First-principles data

Calculations on Ge9N10 (No. 176) with r²SCAN yield a net magnetic moment μ of 0.0 μB per atom.